{"compound": "GdGaO3", "space_group": "R-3c", "method": "r2SCAN", "remark": "has imaginary modes", "minimum phonon frequency (negative if imaginary) [1/cm]": -35, "phonon cut-off frequency ν_max [1/cm]": 727}
{"compound": "triclinic B2 Ba1 S6 Te2", "space_group": "P-1, #2", "method": "r²SCAN+rVV10", "remark": "has imaginary modes", "minimum phonon frequency (negative if imaginary) [1/cm]": -17, "phonon cut-off frequency ν_max [1/cm]": 975, "highest longitudinal-optic mode frequency at the Brillouin zone centre [1/cm]": 975}
{"compound": "trigonal O6 Pd1 Te1 Y1", "space_group": "P-31c, #163", "method": "r2SCAN", "remark": "has imaginary modes", "minimum phonon frequency (negative if imaginary) [1/cm]": -212, "phonon cut-off frequency ν_max [1/cm]": 729, "highest longitudinal-optic mode frequency at the Brillouin zone centre [1/cm]": 716}
{"compound": "LuH3", "space_group": "P-3c1", "method": "r2SCAN", "remark": "has imaginary modes", "minimum phonon frequency (negative if imaginary) [1/cm]": -448}
{"compound": "rhombohedral Ag4 As1 S8 Y3", "space_group": "R-3m, #166", "method": "r2SCAN", "remark": "has imaginary modes", "minimum phonon frequency (negative if imaginary) [1/cm]": -156, "phonon cut-off frequency ν_max [1/cm]": 305}
{"compound": "Rb2LaReN4", "space_group": "I-4", "method": "r2SCAN", "remark": "has imaginary modes", "minimum phonon frequency (negative if imaginary) [1/cm]": -70, "phonon cut-off frequency ν_max [1/cm]": 973}
{"compound": "monoclinic Ag1 Ge1 Hf1 O5", "space_group": "C2/c, #15", "method": "r2SCAN", "remark": "has imaginary modes", "minimum phonon frequency (negative if imaginary) [1/cm]": -83, "phonon cut-off frequency ν_max [1/cm]": 871}
{"compound": "monoclinic Eu2 H10 Mg3", "space_group": "C2/m, #12", "method": "r2SCAN", "remark": "has imaginary modes", "minimum phonon frequency (negative if imaginary) [1/cm]": -264, "phonon cut-off frequency ν_max [1/cm]": 1593}
{"compound": "monoclinic Ag1 F2 O2 V1", "space_group": "P21/m, #11", "method": "r2SCAN", "remark": "has imaginary modes", "minimum phonon frequency (negative if imaginary) [1/cm]": -102, "phonon cut-off frequency ν_max [1/cm]": 1022}
{"compound": "YGaTe3", "space_group": "Ama2", "method": "r²SCAN+rVV10", "remark": "has imaginary modes", "minimum phonon frequency (negative if imaginary) [1/cm]": -10, "phonon cut-off frequency ν_max [1/cm]": 234, "highest longitudinal-optic mode frequency at the Brillouin zone centre [1/cm]": 234}
{"compound": "orthorhombic Cl1 S1 Sb1", "space_group": "Pnma, #62", "method": "r²SCAN+rVV10", "remark": "has imaginary modes", "minimum phonon frequency (negative if imaginary) [1/cm]": -23, "phonon cut-off frequency ν_max [1/cm]": 338, "highest longitudinal-optic mode frequency at the Brillouin zone centre [1/cm]": 338}
{"compound": "orthorhombic O1 P1 Sc1 Sr1", "space_group": "Pmc21, #26", "method": "r2SCAN", "remark": "has imaginary modes", "minimum phonon frequency (negative if imaginary) [1/cm]": -29, "phonon cut-off frequency ν_max [1/cm]": 626, "highest longitudinal-optic mode frequency at the Brillouin zone centre [1/cm]": 625}
{"compound": "T′-La2PdO4", "method": "r2SCAN", "remark": "has imaginary modes", "minimum phonon frequency (negative if imaginary) [1/cm]": -184}
{"compound": "monoclinic O12 Ta1 Ti5", "space_group": "C2/m, #12", "method": "r²SCAN+U", "remark": "has imaginary modes", "minimum phonon frequency (negative if imaginary) [1/cm]": -410}
{"compound": "rhombohedral Rh9 Si5 Y4", "space_group": "R-3m, #166", "method": "r2SCAN", "remark": "has imaginary modes", "minimum phonon frequency (negative if imaginary) [1/cm]": -53, "phonon cut-off frequency ν_max [1/cm]": 459}
{"compound": "orthorhombic O7 Sb1 Sc3", "space_group": "C2221, #20", "method": "r2SCAN", "remark": "has imaginary modes", "minimum phonon frequency (negative if imaginary) [1/cm]": -104, "phonon cut-off frequency ν_max [1/cm]": 880}
{"compound": "CaNb2O6", "space_group": "P-31m", "method": "r2SCAN", "remark": "has imaginary modes", "minimum phonon frequency (negative if imaginary) [1/cm]": -110, "phonon cut-off frequency ν_max [1/cm]": 746, "highest longitudinal-optic mode frequency at the Brillouin zone centre [1/cm]": 746}
{"compound": "monoclinic F9 Mn1 Ti2", "space_group": "C2/m, #12", "method": "r²SCAN+U", "remark": "has imaginary modes", "minimum phonon frequency (negative if imaginary) [1/cm]": -177}
{"compound": "orthorhombic O7 Sc3 Ta1", "space_group": "C2221, #20", "method": "r2SCAN", "remark": "has imaginary modes", "minimum phonon frequency (negative if imaginary) [1/cm]": -77, "phonon cut-off frequency ν_max [1/cm]": 950, "highest longitudinal-optic mode frequency at the Brillouin zone centre [1/cm]": 950}
{"compound": "orthorhombic Au1 La2 O4", "space_group": "Cmce, #64", "method": "r2SCAN", "remark": "has imaginary modes", "minimum phonon frequency (negative if imaginary) [1/cm]": -63}
{"compound": "beta-Ni2As2O7", "method": "r²SCAN+U", "remark": "has imaginary modes", "minimum phonon frequency (negative if imaginary) [1/cm]": -96, "phonon cut-off frequency ν_max [1/cm]": 1095, "highest longitudinal-optic mode frequency at the Brillouin zone centre [1/cm]": 1095}
{"compound": "monoclinic Ca2 Ge1 Sn1 Te4", "space_group": "P2/m, #10", "method": "r²SCAN+rVV10", "remark": "has imaginary modes", "minimum phonon frequency (negative if imaginary) [1/cm]": -19, "phonon cut-off frequency ν_max [1/cm]": 222, "highest longitudinal-optic mode frequency at the Brillouin zone centre [1/cm]": 222}
{"compound": "Ba3Ta5O15", "space_group": "P4/mbm", "method": "r2SCAN", "remark": "has imaginary modes", "minimum phonon frequency (negative if imaginary) [1/cm]": -13}
{"compound": "triclinic Co1 Fe1 O7 P2", "space_group": "P1, #1", "method": "r²SCAN+U", "remark": "has imaginary modes", "minimum phonon frequency (negative if imaginary) [1/cm]": -21, "phonon cut-off frequency ν_max [1/cm]": 1220, "highest longitudinal-optic mode frequency at the Brillouin zone centre [1/cm]": 1209}